## alpha-Ti, +1.6% biaxial strain in the (0001) plane, other dimensions held
MEAM (force field) results
E_strained − E_unstrained: 6.726 meV per atom
half-trace of the in-plane stress tensor (compression negative): 3.679 GPa

## sphalerite (ZnS), +2.4% biaxial strain in the (001) plane, other dimensions held
Stillinger-Weber (force field) results
E_strained − E_unstrained: 10.68 meV per atom
half-trace of the in-plane stress tensor (compression negative): 3.470 GPa

## blue gold (AuIn2), +1% biaxial strain in the (111) plane
RPBE results
remark: doubtful
E_strained − E_unstrained: 1.391 meV per atom

## MgZnO2 (R-3m), +0.75% biaxial strain in the (11-20) plane
GGA-PBEsol results
E_strained − E_unstrained: 1.006 meV per atom
half-trace of the in-plane stress tensor (compression negative): 2.522 GPa

## ordered Sc0.5In0.5N (R3m), +2.25% uniaxial strain along [11-20]
GGA-PBE results
E_strained − E_unstrained: 3.113 meV per atom
uniaxial tensile stress (negative in compression): 2.914 GPa

## GaBP2 (P3m1), +1% biaxial strain in the (0001) plane
MACE-MPA-0+D3(BJ) (machine-learned potential) results
E_strained − E_unstrained: 1.480 meV per atom
half-trace of the in-plane stress tensor (compression negative): 1.560 GPa

## Mg3Sb2 (P-3m1), +2% uniaxial strain along [11-20]
MACE-MPA-0 (machine-learned potential) results
E_strained − E_unstrained: 1.319 meV per atom
uniaxial tensile stress (negative in compression): 0.767 GPa

## Al, +0.5% uniaxial strain along [110]
PET-MAD-S 1.6 (machine-learned potential) results
E_strained − E_unstrained: 0.073 meV per atom
uniaxial tensile stress (negative in compression): 0.365 GPa

## alpha-alane (AlH3), +1% biaxial strain in the (10-10) plane
LDA results
E_strained − E_unstrained: 0.208 meV per atom
half-trace of the in-plane stress tensor (compression negative): 1.283 GPa

## KTaO3 (Pm-3m), -4.5% uniaxial strain along [001]
r²SCAN results
E_strained − E_unstrained: 42.06 meV per atom
uniaxial tensile stress (negative in compression): -24.77 GPa

## ZnO (F-43m), +2% uniaxial strain along [001]
Tersoff (force field) results
E_strained − E_unstrained: 1.807 meV per atom
uniaxial tensile stress (negative in compression): 2.641 GPa

## antifluorite Rb2S (Fm-3m), +2.25% uniaxial strain along [001], other dimensions held
PW91 results
E_strained − E_unstrained: 2.179 meV per atom
uniaxial tensile stress (negative in compression): 0.775 GPa

## Sn2GeSi (P-4m2), +3.6% biaxial strain in the (001) plane, other dimensions held
LDA results
E_strained − E_unstrained: 27.19 meV per atom
half-trace of the in-plane stress tensor (compression negative): 4.193 GPa

## BN (P-6m2), -3% biaxial strain in the (0001) plane
LDA results
E_strained − E_unstrained: 60.50 meV per atom
half-trace of the in-plane stress tensor (compression negative): -41.39 GPa

## Ta (Im-3m), +0.5% biaxial strain in the (001) plane
spline MEAM (force field) results
E_strained − E_unstrained: 0.759 meV per atom
half-trace of the in-plane stress tensor (compression negative): 1.302 GPa

## galena (PbS) (Fm-3m), +3% biaxial strain in the (001) plane
GGA-PBEsol results
E_strained − E_unstrained: 20.42 meV per atom
half-trace of the in-plane stress tensor (compression negative): 3.965 GPa

## rock-salt HfN (Fm-3m), +1% uniaxial strain along [001]
SevenNet-l3i5 (machine-learned potential) results
E_strained − E_unstrained: 1.484 meV per atom
uniaxial tensile stress (negative in compression): 4.020 GPa

## ZnSe, +2% biaxial strain in the (111) plane, other dimensions held
PET-OMat-S (machine-learned potential) results
E_strained − E_unstrained: 7.778 meV per atom
half-trace of the in-plane stress tensor (compression negative): 2.514 GPa

## NaNO2 (Imm2), +0.75% shear strain between [010] and [100]
GGA-PBE results
E_strained − E_unstrained: 0.020 meV per atom
shearing stress: 0.076 GPa

## ZnSiN2 (R3m), +4.5% biaxial strain in the (11-20) plane
PET-OMAD-S (machine-learned potential) results
E_strained − E_unstrained: 45.15 meV per atom
half-trace of the in-plane stress tensor (compression negative): 13.99 GPa

## rock-salt YS (Fm-3m), +2% uniaxial strain along [110]
PET-OMat-S (machine-learned potential) results
E_strained − E_unstrained: 0.876 meV per atom
uniaxial tensile stress (negative in compression): 0.795 GPa

## A7 Sb, -2% biaxial strain in the (0001) plane
PET-OMAD-S (machine-learned potential) results
E_strained − E_unstrained: 6.309 meV per atom
half-trace of the in-plane stress tensor (compression negative): -1.589 GPa

## body-centered tetragonal In, +0.5% biaxial strain in the (110) plane
GGA-PBE results
remark: doubtful
E_strained − E_unstrained: 0.329 meV per atom

## β-La, +2% biaxial strain in the (001) plane
CHGNet 0.3.0 (machine-learned potential) results
E_strained − E_unstrained: -1.471 meV per atom
half-trace of the in-plane stress tensor (compression negative): -0.343 GPa